DFT results

amorphous In-Ga-Zn oxide (In:Ga:Zn = 2:3:1), O atom (bonded to 1 In, 2 Ga and 1 Zn; 2.77 Å from the defect) at an O vacancy holding one H (charge +1; as H on metal; the missing O was bonded to 1 In and 2 Ga; nearest metals Ga at 1.8 Å, In at 1.9 Å, Ga at 2.8 Å, Ga at 3.3 Å and Ga at 3.4 Å) by LAK on r2SCAN geometries (remark: such values missed their lab check; a learned potential made the glass; the sign means little, as η is near 1) -> C_Q(¹⁷O) -2.38 MHz
amorphous oxide of In and Ga in the atomic ratio 1:5, O atom (bonded to 1 In and 2 Ga at 1.86 to 2.20 Å) (the higher in coupling of 2 such), pristine structure from quench run 8 by r2SCAN with semicore states (remark: such values missed their lab check; a learned potential made the glass) -> C_Q(¹⁷O) 4.90 MHz